First-principles data

[rMS-RPBEl] Ta2Nb2VC5 [R3m], -0.75% (0001) biaxial strain: electronic DOS in a window of about ±0.2 eV centered on the Fermi energy = 0.377 states/eV per atom
[M05-2X] β-Ga2Se3 [Cc], +0.5% uniaxial strain along [010]: calculated direct band gap = 4.693 eV [experiment: unstrained Ga2Se3 (β, Cc): band gap 1.98 eV (300 K, electrical)]